Calculated properties

[DFT (r2SCAN)] Nb3B4 [Immm], +4.5% [010]/[100] shear strain: electronic DOS in a window of about ±0.2 eV centered on the Fermi energy = 0.278 states/eV per atom, strain energy = 16.68 meV atom⁻¹, σ_shear = 11.36 GPa
[SCAN] HfCu4Zn [F-43m]: electronic DOS in a window of about ±0.2 eV centered on the Fermi energy = 0.168 states/eV per atom